Calculated properties

Task: estimate the rVV10 result for GaBi2SbTe6 (Pm, no. 6) (Pm-type order, 50% pairs of dissimilar atoms).
Answer: energy measured from that of the Pm ordering with an unlike-pair fraction of 30% -2.816 meV per atom